First-principles data

Formula & System & Method & Remark & Change in zero-point energy on reaction [kJ mol⁻¹] \\
\hline
gas-phase reaction Mo(CO)5 + Si(OH)(OSiH3)3 → MoH(OSi(OSiH3)3)(CO)5 & second reactant: a molecular model of a lone silanol; surface modeled: silica & ωB97X-D3(BJ) & the path may end in a higher isomer of the product & -5.2 \\
gas-phase reaction Mo(CO)5 + C6H5OH → MoH(OC6H5)(CO)5 & second reactant: a molecular model of a phenolic hydroxyl; surface modeled: an oxidised carbon mask, or a resist & ωB97X-D3(BJ) & the path may end in a higher isomer of the product & -8.4 \\